Calculated properties

| crystal | space group | functional | result |
|---|---|---|---|
| YInV2O8 | I-4m2, #119 | r²SCAN | electron effective mass mn* (density of states) 2.2 m_0; effective DOS Nc (T = 300 K) 8.2e+19 per cm³; splitting between the lowest and second-lowest conduction bands 0.37 eV; effective mass of a hole (m*h) 4.2 m_0; mdh* 4.6 m_0; effective density of states at the valence band edge at 300 K 2.5e+20 per cm³ |
| NaMoP2O7 | P21/c | r²SCAN+U | electron effective mass mn* (density of states) 2.6 m_0; effective DOS Nc (T = 300 K) 1e+20 per cm³; ΔE to next CB (same spin) 0.08 eV; mdh* 19 m_0; effective density of states at the valence band edge at 300 K 2.1e+21 per cm³; energy offset ΔE to the next same-spin valence band 0.04 eV |
| NaGa2I3 | I4/mmm, #139 | r²SCAN+rVV10 | electron effective mass mn* (density of states) 1.0 m_0; effective DOS Nc (T = 300 K) 2.5e+19 per cm³; splitting between the lowest and second-lowest conduction bands 0.17 eV; effective mass of a hole (m*h) 0.36 m_0; mdh* 1.4 m_0; effective density of states at the valence band edge at 300 K 4e+19 per cm³ |
| Ag3TcBr7 | Cm | r²SCAN+rVV10 | electron effective mass mn* (density of states) 7.7 m_0; effective DOS Nc (T = 300 K) 5.4e+20 per cm³; ΔE to next CB (same spin) 0.01 eV; effective mass of a hole (m*h) 2.1 m_0; mdh* 4.7 m_0; effective density of states at the valence band edge at 300 K 2.5e+20 per cm³ |
| Rb2KCoH6 | Fm-3m | r²SCAN | electron effective mass mn* (density of states) 1.9 m_0; effective DOS Nc (T = 300 K) 6.6e+19 per cm³; splitting between the lowest and second-lowest conduction bands 1.12 eV; ΔE(VB1–VB2) 0.00 eV |
| InOsO4 | P21/c, #14 | r²SCAN | electron effective mass mn* (density of states) 1.6 m_0; effective DOS Nc (T = 300 K) 4.9e+19 per cm³; ΔE to next CB (same spin) 0.66 eV; effective mass of a hole (m*h) 2.4 m_0; mdh* 5.1 m_0; effective density of states at the valence band edge at 300 K 2.9e+20 per cm³ |
| C10H6F2N4 | P-1, #2 | r²SCAN+rVV10 | electron effective mass mn* (density of states) 6.0 m_0; effective DOS Nc (T = 300 K) 3.7e+20 per cm³; splitting between the lowest and second-lowest conduction bands 0.25 eV; effective mass of a hole (m*h) 10 m_0; mdh* 8.2 m_0; effective density of states at the valence band edge at 300 K 5.9e+20 per cm³ |
| ZnCo2Cl6 | C2/c, #15 | r²SCAN+U+rVV10 | electron effective mass mn* (density of states) 26 m_0; effective DOS Nc (T = 300 K) 3.3e+21 per cm³; ΔE to next CB (same spin) 0.00 eV; effective mass of a hole (m*h) 5.4 m_0; mdh* 6.6 m_0; effective density of states at the valence band edge at 300 K 4.3e+20 per cm³ |